r2SCAN+rVV10 run on CrO₂, slab model of the (001) surface, thickness ~7 Å, Se replacing the outermost O atoms finished: density of states N(E) averaged over approximately E_F ± 0.2 eV = 0.411 states/eV per atom, spin polarization P close to the Fermi level = 67.40 %, largest local spin magnetic moment μ_spin = 2.784 μ_B
rSCAN run on Sn3Si5Ge8 [P1], neutral Sn vacancy (site 2 of 3), 32-atom cell finished: total spin moment m_s of the cell = 0.099 μ_B, largest local spin magnetic moment μ_spin = 0.011 μ_B
MACE-MPA-0 (machine-learned potential) run on Ti₂TaAl₃ [Pmmm, No. 47] finished: heat of formation = -0.36 eV/atom
HSE06@PBE run on BiSbS3 [R3m], sheet, 3 layers (remark: doubtful) finished: valence band maximum below the vacuum level = 5.99 eV
PBE+D4 run on K₄Se₃S₃ [P1, No. 1] finished: conduction-band effective mass = 0.48 m₀
PBE run on VNbSe4 [P-6m2], neutral Nb vacancy, 24-atom cell, from the pure elements (remark: doubtful: it includes the strain energy of another functional's geometry) finished: formation enthalpy = 3.99 eV
PBEsol run on (112̄0)-oriented Ga₃AlPAs₃ surface [R3m, No. 160], 7.9 Å thick film finished: specific surface energy = 0.74 J/m2
PBEsol+D3(BJ) run on GaSe, germanium-for-gallium substitution (GeGa) in a sheet, on 1 of 18 sublattice sites (remark: doubtful) finished: total spin moment m_s of the cell = 0.499 μ_B, largest local spin magnetic moment μ_spin = 0.075 μ_B
MS2 run on (001)-oriented FeB surface [Pnma, No. 62], 5.9 Å thick film finished: workfunction = 4.66 eV; vs measured: FeB (Pnma): work function = 3.6 eV
PBEsol run on (010)-oriented PdNiGe₂ surface [P2₁/m, No. 11], 3.5 Å thick film finished: specific surface energy = 1.30 J/m2
SevenNet-0 (machine-learned potential) run on NaInF₄ [R3̄m, No. 166] finished: heat of formation = -2.57 eV/atom
PBE run on ZrTaB₂ [R3̄m, No. 166], chlorine-for-boron substitution (ClB), dopant: Cl, 25% finished: density of states N(E) averaged over approximately E_F ± 0.4 eV = 0.487 states/eV per atom